Calculated properties

Within DFT (PBE), Sc2TaVAl2As2 in Pm (superlattice with a 1 + 1 repeat) is found to have a near-Fermi-level density of states (DOS, window half-width ≈ 0.4 eV) of 0.469 states/eV per atom.
Within PBE+D3(BJ), a 2D form of ScBiSe2Te (bilayer, one layer rotated by 180°, Te directly above Bi) (remark: doubtful) is found to have an electron affinity (EA) of 3.89 eV.
Within DFT-LDA, silver aluminum indium telluride (Ag2AlInTe4) in P2221 (superlattice with a 2 + 2 repeat) is found to have a direction-averaged hole mass mh (harmonic mean) of 0.138 m0.
gallium nitride (GaN) was studied in DFT (PBE), where its lattice parameter a equals 3.218 Å, its c-axis lattice parameter equals 5.242 Å, its density equals 5.916 g cm⁻³, its mean NN distance equals 1.967 Å and its average distance d_avg from Ga to the 4 nearest atoms equals 1.969 Å. Experiment gives GaN (P63mc) a = 3.189, c = 5.185 Å (300 K) and a density of 6.15 g/cm³ (298 K).
As2FeGaO6 in R3m was studied in DFT-LDA (remark: not the ground state), where its average electron effective mass equals 2.04 m0.
Within MACE-MPA-0+D3(BJ) (machine-learned potential), a sheet of MoS2 is found to have an enthalpy of formation of -0.89 eV/atom.
tungsten nitride (WN) in P63/mmc was studied in BLYP (remark: doubtful: it includes the strain energy of another functional's geometry), where its enthalpy of formation equals -0.26 eV/atom. Measurements on WN (δ, WC-type, P-6m2) find a formation enthalpy of -24.5 kJ/mol (298 K).
cubic BaTiO3 was studied in DFT (PBEsol), where its lattice parameter a equals 3.982 Å, its density equals 6.133 g cm⁻³, its mean NN distance equals 2.156 Å and its average distance d_avg from Ba to the 12 nearest atoms equals 2.816 Å. In the lab, BaTiO3 (Pm-3m) shows a = 4.012 Å (cubic perovskite, cubic phase, stable above 393 K) and a density of 6.02 g/cm³ (cubic).